Crystal	Space group	Method	Theoretical band-gap energy [eV]
ordered In₀.₂₅Ga₁.₇₅O₃	P1̄, no. 2	HSE06 hybrid DFT	3.94